With DFT-PBE, we obtain for the (11-20) facet of trigonal IrRh2 intermetallic (P-3m1) (4.1 Å thick film) a surface energy σ of 2.51 J/m².